Simulation summary

## ferroelectric Pca2_1 Hf₀.₅Zr₀.₅O₂(001) film sandwiched between Ti-terminated TiN(111) electrodes under short-circuit conditions, thickness 8 cation planes, ordered alloy, rock-salt TiN strained to the film's in-plane lattice, abrupt single-domain, P relative to the cubic fluorite reference, W in place of the metal of the top interface's first electrode plane, P oriented toward the top interface
r2SCAN+rVV10 results
remark: not checked against measurements
out-of-plane internal field E_int in the film (positive if parallel to the polarization): 3.6 MV/cm

## a shorted capacitor of tetragonal (P42/nmc) Hf0.5Zr0.5O2 (100) between Ru(0001) electrodes, 8 cation planes thick, ordered alloy, clamped to the polar phase's lattice, pseudocubic indices, fourfold axis in the plane along the polar phase's long axis, hcp Ru strained to fit the film, abrupt single-domain model
r2SCAN+rVV10 results
remark: not checked against measurements; the electrode is strained by up to 5.9%
magnitude of the film's internal electric field along the surface normal: 0.4 MV/cm

## a shorted capacitor of wurtzite AlN (0001) between HfN(110) electrodes, 8 cation planes thick, rock-salt HfN strained to fit the film, abrupt single-domain model
TASK on r2SCAN+rVV10 geometries results
remark: not checked against measurements
out-of-plane internal field E_int in the film (positive if parallel to the polarization): -7.1 MV/cm

## a shorted capacitor of polar (Pca21) Hf0.5Zr0.5O2 (001) between Si-ended CoSi2(001) electrodes, 8 cation planes thick, ordered alloy, fluorite-type CoSi2 strained to fit the film, abrupt single-domain model, polarization counted from cubic fluorite, with 1/2 O removed and 1/2 N added for each outermost cation at its top interface, polarized away from the top interface
PBEsol on r2SCAN+rVV10 geometries results
remark: not checked against measurements; the electrode is strained by up to 5.1%
out-of-plane internal field E_int in the film (positive if parallel to the polarization): 0.1 MV/cm

## a shorted capacitor of polar (Pca21) ZrO2 (111) between Cr(111) electrodes, 6 cation planes thick, bcc Cr strained to fit the film, abrupt single-domain model, polarization counted from cubic fluorite
PBEsol on r2SCAN+rVV10 geometries results
remark: not checked against measurements; the electrode is strained by up to 6.5%; an electrode reconstructed; sensitive to spin
out-of-plane internal field E_int in the film (positive if parallel to the polarization): 2.2 MV/cm

## Pca2_1 HfO₂(001) ferroelectric capacitor with Si-terminated WSi₂(001) electrodes under short-circuit boundary conditions, 8 cation planes thick, tetragonal WSi2 strained to fit the film, abrupt single-domain model, polarization counted from cubic fluorite
TASK on r2SCAN+rVV10 geometries results
remark: not checked against measurements
out-of-plane internal field E_int in the film (positive if parallel to the polarization): 6.2 MV/cm

## (0001)-oriented wurtzite-type Al₀.₇₅Y₀.₂₅N between Zr(0001) electrodes at zero bias, 8 cation monolayers, zigzag-chain minority-cation order, hcp Zr epitaxially strained to the film, single-domain state
LDA on r2SCAN+rVV10 geometries results
remark: not checked against measurements; an interface reacted; a band edge is near the Fermi level in r2SCAN+rVV10, so carriers may spill into the film
out-of-plane internal field E_int in the film (positive if parallel to the polarization): 6.1 MV/cm

## (0001)-oriented WZ GaN between two shorted SrVO₃(001) electrodes terminated by SrO planes, monodomain film of 8 cation layers, SrVO₃ in the cubic perovskite structure strained to match it, abrupt interfaces
r2SCAN+rVV10 results
remark: not checked against measurements; an electrode reconstructed; sensitive to spin; carriers spilled into the film in r2SCAN+rVV10, so barriers and fields reflect a pinned band edge, not the interface
out-of-plane internal field E_int in the film (positive if parallel to the polarization): -16.6 MV/cm